Calculated properties

Compound & System & Functional & Remark & Shortest adsorbate-surface B(ads)···F(surf) contact (non-bonded) [Å] & Largest change in boron-chlorine bond length on adsorption [Å] \\
\hline
BCl3 adsorbed on GaN(10-10), with one F on each top Ga and one H on each top N & coverage 1.01 per nm², intact & r²SCAN+rVV10 & at best metastable, as a reacted form is lower in r2SCAN+rVV10 & 2.65 & 0.014 \\